hybrid DFT (HSE06) predicts that Te4I3Cl in P-1 has a calculated least direct gap of 1.81 eV.
r2SCAN+rVV10 gives PbIBr (lead bromoiodide) in Pnma a calculated least direct gap of 3.23 eV.
r2SCANh gives Na3Al3P4 in P-43m a calculated least direct gap of 1.50 eV, a density of 2.20 g/cm³ and an energy above competing phases of 390 meV/atom.
hybrid DFT (HSE06) gives Hg5O4I2 in C2/m a calculated least direct gap of 2.70 eV.